formula, space group, system, theory, remark, result
amorphous ZrO2 on amorphous Al2O3, -, Zr atom (bonded to 7 O at 2.04 to 2.31 Å; 2.9 Å from the defect's centre; 3.1 Å into the amorphous ZrO2 from the interface) at an O vacancy (charge +1; spin moment 1 μB; 1.7 Å into the amorphous ZrO2 from the interface) in a stack, r²SCAN ΔSCF on HSE06 geometries, "atoms' shifts narrowly missed their lab check; one small model of the interface; the mean of any spin-split line; includes a wider rearrangement of the stack; the carrier is trapped on other atoms nearby; includes a move of the unpaired electrons, which photoemission may not show", ΔEB(Zr 3d) referenced to the average line position inside the a-ZrO₂ layer without the defect -0.42 eV
m-ZrO₂, -, "Mg-on-Zr substitution (Mg_Zr), charge 0, atom: Zr with 6 O at 2.06 to 2.23 Å, 3.7 Å from the defect", r²SCAN ΔSCF, "such values missed their lab check, which had only other elements", "ΔBE(Zr 3d) vs. defect-free bulk 0.03 eV; initial-state component of the zirconium 3d XPS chemical shift, referenced to the defect-free host 0.02 eV; screening contribution to the Zr 3d binding-energy shift with respect to the pristine crystal 0.01 eV"
ZrHfO₄, Pc, "H interstitial (Hᵢ), polar orthorhombic phase, Hf and Zr in alternate (001) planes, charge +1, atom: Zr with 7 O at 2.02 to 2.32 Å, 4.3 Å from the defect", PBEsol ΔSCF on r²SCAN geometries, "such values missed their lab check, which had only other elements", ΔBE(Zr 3d) vs. defect-free bulk 0.18 eV
(100)-oriented orthorhombic Hf₀.₅Zr₀.₅O₂ on amorphous SiO₂, -, Zr atom (bonded to 7 O at 1.97 to 2.54 Å; 2.2 Å from the defect's centre; 1.3 Å into the orthorhombic Hf0.5Zr0.5O2 from the interface) at an O vacancy (charge +2; 0.4 Å into the orthorhombic Hf0.5Zr0.5O2 from the interface) in a stack, HSE06 ΔSCF, atoms' shifts narrowly missed their lab check; one small model of the interface; the alloy is an ordered stand-in; atoms move off their sites, core-level Zr 3d binding-energy shift (relative to the mean line inside the orthorhombic Hf0.5Zr0.5O2 without the defect) 0.12 eV